Ba2PdCu3Sb4 [P-4m2, No. 115] was studied in r²SCAN, where its states at the Fermi level per eV per atom of its element (Ba 5d) equals 0.27, its states at the Fermi level per eV per atom of its element (Pd 4d) equals 0.44, its states at the Fermi level per eV per atom of its element (Cu 3d) equals 0.14, its states at the Fermi level per eV per atom of its element (Sb 5s) equals 0.037 and its states at the Fermi level per eV per atom of its element (Sb 5p) equals 0.52.
Within r²SCAN, ordered AgIn0.5Al0.5 [C2/m, No. 12] is found to have a states at the Fermi level per eV per atom of its element (Ag 4d) of 0.056, a states at the Fermi level per eV per atom of its element (In 5s) of 0.11, a states at the Fermi level per eV per atom of its element (In 5p) of 0.35 and a states at the Fermi level per eV per atom of its element (Al 3p) of 0.33.
NiIr2 [I4/mmm, No. 139] was studied in r²SCAN, where its states at the Fermi level per eV per atom of its element (Ni 3d) equals 0.97 and its states at the Fermi level per eV per atom of its element (Ir 5d) equals 0.92.
Within r²SCAN, Y5Ru2Sb [I4/mcm] is found to have a states at the Fermi level per eV per atom of its element (Y 4d) of 0.80, a states at the Fermi level per eV per atom of its element (Ru 4d) of 0.57, a states at the Fermi level per eV per atom of its element (Sb 5s) of 0.014 and a states at the Fermi level per eV per atom of its element (Sb 5p) of 0.21.
Within r²SCAN, ScIrPdGa [F-43m, No. 216] is found to have a states at the Fermi level per eV per atom of its element (Sc 3d) of 0.44, a states at the Fermi level per eV per atom of its element (Ir 5d) of 0.56, a states at the Fermi level per eV per atom of its element (Pd 4d) of 0.37, a states at the Fermi level per eV per atom of its element (Ga 4s) of 0.050 and a states at the Fermi level per eV per atom of its element (Ga 4p) of 0.38.
Hf6PdTe2 [P-62m, No. 189] was studied in r²SCAN, where its states at the Fermi level per eV per atom of its element (Hf 5d) equals 0.60, its states at the Fermi level per eV per atom of its element (Pd 4d) equals 0.16, its states at the Fermi level per eV per atom of its element (Te 5s) equals 0.011 and its states at the Fermi level per eV per atom of its element (Te 5p) equals 0.040.
MgInSn [I4mm] was studied in r²SCAN, where its states at the Fermi level per eV per atom of its element (In 5s) equals 0.14, its states at the Fermi level per eV per atom of its element (In 5p) equals 0.39, its states at the Fermi level per eV per atom of its element (Sn 5s) equals 0.10 and its states at the Fermi level per eV per atom of its element (Sn 5p) equals 0.51.
Sr2NiZn2As3 [P63/mmc, No. 194] was studied in r²SCAN, where its states at the Fermi level per eV per atom of its element (Sr 4d) equals 0.13, its states at the Fermi level per eV per atom of its element (Ni 3d) equals 1.42, its states at the Fermi level per eV per atom of its element (Zn 3d) equals 0.003, its states at the Fermi level per eV per atom of its element (As 4s) equals 0.006 and its states at the Fermi level per eV per atom of its element (As 4p) equals 0.23.
Within r²SCAN, Ca8Pt3Au2 [Cmmm, No. 65] is found to have a states at the Fermi level per eV per atom of its element (Ca 3d) of 0.26, a states at the Fermi level per eV per atom of its element (Pt 5d) of 0.086 and a states at the Fermi level per eV per atom of its element (Au 5d) of 0.026.
ordered Hf0.5Ti0.5Pt [Amm2, No. 38] was studied in r²SCAN, where its states at the Fermi level per eV per atom of its element (Hf 5d) equals 0.34, its states at the Fermi level per eV per atom of its element (Ti 3d) equals 0.66 and its states at the Fermi level per eV per atom of its element (Pt 5d) equals 0.11.
Y2Nb4Al3C3 [C2/c] was studied in r²SCAN, where its states at the Fermi level per eV per atom of its element (Y 4d) equals 0.64, its states at the Fermi level per eV per atom of its element (Nb 4d) equals 0.82, its states at the Fermi level per eV per atom of its element (Al 3p) equals 0.17 and its states at the Fermi level per eV per atom of its element (C 2p) equals 0.092.
Within r²SCAN, double perovskite Ba2ZnOsO6 is found to have a states at the Fermi level per eV per atom of its element (Ba 5d) of 0.094, a states at the Fermi level per eV per atom of its element (Zn 3d) of 0.012, a states at the Fermi level per eV per atom of its element (Os 5d) of 2.36 and a states at the Fermi level per eV per atom of its element (O 2p) of 0.45.
Ti2ZnSb3 [P-4m2, No. 115] was studied in r²SCAN, where its states at the Fermi level per eV per atom of its element (Ti 3d) equals 1.16, its states at the Fermi level per eV per atom of its element (Zn 3d) equals 0.015, its states at the Fermi level per eV per atom of its element (Sb 5s) equals 0.006 and its states at the Fermi level per eV per atom of its element (Sb 5p) equals 0.19.
Within r²SCAN, LaNiBN [P4/nmm, No. 129] is found to have a states at the Fermi level per eV per atom of its element (La 5d) of 0.47, a states at the Fermi level per eV per atom of its element (La 4f) of 0.097, a states at the Fermi level per eV per atom of its element (Ni 3d) of 0.59, a states at the Fermi level per eV per atom of its element (B 2p) of 0.26 and a states at the Fermi level per eV per atom of its element (N 2p) of 0.12.
Within r²SCAN, TiPt6Zn [P4/mmm] is found to have a states at the Fermi level per eV per atom of its element (Ti 3d) of 0.27, a states at the Fermi level per eV per atom of its element (Pt 5d) of 0.76 and a states at the Fermi level per eV per atom of its element (Zn 3d) of 0.006.
Ba2Pd4ZnGa3 [P-4m2, No. 115] was studied in r²SCAN, where its states at the Fermi level per eV per atom of its element (Ba 5d) equals 0.53, its states at the Fermi level per eV per atom of its element (Pd 4d) equals 0.22, its states at the Fermi level per eV per atom of its element (Zn 3d) equals 0.007, its states at the Fermi level per eV per atom of its element (Ga 4s) equals 0.082 and its states at the Fermi level per eV per atom of its element (Ga 4p) equals 0.70.
Ca5CuAg2 [Pbam, No. 55] was studied in r²SCAN, where its states at the Fermi level per eV per atom of its element (Ca 3d) equals 0.49, its states at the Fermi level per eV per atom of its element (Cu 3d) equals 0.028 and its states at the Fermi level per eV per atom of its element (Ag 4d) equals 0.021.
Within r²SCAN, CrMnSb2 [P-3m1, No. 164] is found to have a states at the Fermi level per eV per atom of its element (Cr 3d) of 0.36, a states at the Fermi level per eV per atom of its element (Mn 3d) of 0.22, a states at the Fermi level per eV per atom of its element (Sb 5s) of 0.049 and a states at the Fermi level per eV per atom of its element (Sb 5p) of 0.32.
SrScSi [P4/nmm, No. 129] was studied in r²SCAN, where its states at the Fermi level per eV per atom of its element (Sr 4d) equals 0.11, its states at the Fermi level per eV per atom of its element (Sc 3d) equals 0.19 and its states at the Fermi level per eV per atom of its element (Si 3p) equals 0.022.
Within r²SCAN, Mo2Be3B2 [C2/m, No. 12] is found to have a states at the Fermi level per eV per atom of its element (Mo 4d) of 0.67 and a states at the Fermi level per eV per atom of its element (B 2p) of 0.076.
Ca6AuGa5 [Cmmm] was studied in r²SCAN, where its states at the Fermi level per eV per atom of its element (Ca 3d) equals 0.35, its states at the Fermi level per eV per atom of its element (Au 5d) equals 0.061, its states at the Fermi level per eV per atom of its element (Ga 4s) equals 0.044 and its states at the Fermi level per eV per atom of its element (Ga 4p) equals 0.59.
Within r²SCAN, Mn3Al2Si3 [P-1, No. 2] is found to have a states at the Fermi level per eV per atom of its element (Mn 3d) of 0.59, a states at the Fermi level per eV per atom of its element (Al 3p) of 0.085 and a states at the Fermi level per eV per atom of its element (Si 3p) of 0.090.
Within r²SCAN+U, Ag7MnF12 [P-1, No. 2] is found to have a states at the Fermi level per eV per atom of its element (Ag 4d) of 0.23, a states at the Fermi level per eV per atom of its element (Mn 3d) of 0.022 and a states at the Fermi level per eV per atom of its element (F 2p) of 0.067.
Ti2CrCo [P4/mmm, No. 123] was studied in r²SCAN, where its states at the Fermi level per eV per atom of its element (Ti 3d) equals 0.69, its states at the Fermi level per eV per atom of its element (Cr 3d) equals 1.11 and its states at the Fermi level per eV per atom of its element (Co 3d) equals 0.38.